Simulation summary

* B-doped Ge (Fd-3m, 2.0×10²⁰ cm⁻³, 0.463 at.% substitutional B), neutral dopants in a periodic supercell, undoped r2SCAN lattice parameters, without SOC, CBM taken at L: LAK on r2SCAN geometries (remark: not checked against measurements) dopant scattering potential for holes (rms matrix element times cell volume, between states 0.37 Å⁻¹ apart and 0.16 eV from the band edge) 45 eV Å³
* C substituting for Si at the coincidence interface of Si-terminated CoSi2(111) with Si-terminated 3C-SiC(111), one solute atom per 1.10 nm², matched at 9:13 surface cells, rotated by 13.9°, SiC strained by 1.5% and 1.5%: r2SCAN (remark: not checked against measurements; an idealized interface, with no sites tried inside the SiC; includes a transfer of charge that parted faces wouldn't have) free-surface segregation energy from a substitutional site in bulk CoSi2 (negative if bound) (solute on the SiC fracture surface) -1.00 eV